Computed values

crystal; symmetry; case; theory; remark; result
ScTeI7; P-1; -; r2SCAN+rVV10; -; "density 4.91 g/cm³; energy above competing phases 1 meV/atom; cohesive energy 2.59 eV/atom"
Cu1 Ga2 Si2; R-3m, rhombohedral; -; r2SCAN; -; volume 17.9 Å³ per atom
CaZrSe3; P2/m; -; r2SCAN+rVV10; -; "density 4.49 g/cm³; energy above competing phases 30 meV/atom; cohesive energy 5.11 eV/atom"
Lu2Co3Ru; P63/mmc; -; r2SCAN; -; net magnetic moment 0.73 μB per atom
Rh4SbTe3; Cmcm; -; r2SCAN; -; "density 9.62 g/cm³; energy above competing phases 45 meV/atom; cohesive energy 4.27 eV/atom; states at Fermi level 0.53 per eV per atom"
chalcopyrite-type LiPN2; -; -; diffusion Monte Carlo on cohesion (with LDA's fixed nodes, against r2SCAN+rVV10); -; correction by diffusion Monte Carlo to the cohesive energy -0.07 eV per atom
Nb2 Se5 Zn2; P3, trigonal; -; r2SCAN+rVV10; the magnetic order is undecided; "largest atomic moment 1.14 μB; magnetisation 0.04 T; size of the spin polarisation at Fermi level 52 %; lead of parallel spins over the best other order 2 meV per magnetic atom"
Cd3 S2 Se1; Cmc2_1, orthorhombic; (100)-oriented surface; r2SCAN+rVV10; -; surface energy 0.50 J/m²
La2NiCoO6; R-3; -; r2SCAN; -; bulk modulus 184 GPa
C2 Ga1 Sc6 Zn1; Fm-3m, cubic; -; r2SCAN; -; "shear modulus 71 GPa; Young's modulus 174 GPa"
Sr3La3Al3Ti2ReO18; Cm; -; HSE06; -; formation energy -3.15 eV per atom
Al4 Ga1 N5; Cmc2_1, orthorhombic; -; r2SCAN; -; formation energy -1.43 eV per atom